[rev-vdW-DF2] HCOO on Ir(211) precovered with C5HF6O2 (hfac) at 1.6 per nm², 1.82 nm² cell, hfac: hexafluoroacetylacetonate: shortest adsorbate-to-substrate O–Ir bond distance = 2.05 Å, internal O-C bond length of the adsorbate = 1.27 Å, internal C-H bond length of the adsorbate = 1.10 Å